Computed values

formula & symmetry & system & method & remark & ε(0) & experiment \\
\hline
MgP$_{2}$ & #98 & - & PBEsol & doubtful & 12.7 & - \\
K$_{2}$BrCl & #123 & superlattice with 1/1 periodicity & PBEsol & - & 5.7 & - \\
Cs$_{2}$CAs$_{2}$ & #12 & - & PBEsol & - & 7.8 & - \\
Ag2ScAlO4 & P2/c & 2 + 2 superlattice & PBEsol & - & 12.3 & - \\
HgCdC$_{2}$N$_{4}$ & #166 & superlattice with 1/1 periodicity & PBEsol & - & 15.3 & - \\
Al$_{2}$IrCoBe$_{8}$ & #115 & superlattice with 1/1 periodicity & PBEsol & doubtful & 37.3 & - \\
rocksalt KCl & #225 & - & PBEsol & - & 5.3 & static permittivity = 4.68 (face-centered cubic, at 1 MHz) \\